Calculated properties

| Crystal | Symmetry | Case | Method | Result |
|---|---|---|---|---|
| InGa₂N₃ | Cm | +1.5% biaxial strain in the (001) plane | GFN1-xTB (tight binding) | energy relative to the unstrained cell 3.534 meV/atom; mean in-plane stress, positive in tension 2.562 GPa |
| CdZnS2 | Cm | +1% uniaxial strain along [001] | MACE-MPA-0 (machine-learned potential) | energy relative to the unstrained cell 0.470 meV/atom; uniaxial stress, positive in tension 0.660 GPa |